Calculations on the Mg$_2$PN$_3$ (010) surface (space group No. 36) with r2SCAN+rVV10 yield a surface energy of 1.81 J/m2.